First-principles data

| compound | symmetry | functional | rhodium electric field gradient (V_zz) [×10²¹ V/m²] | η_Q(Rh) |
|---|---|---|---|---|
| CoO6RhY2 | P21/c | r2SCAN+U | -2.91 | 0.76 |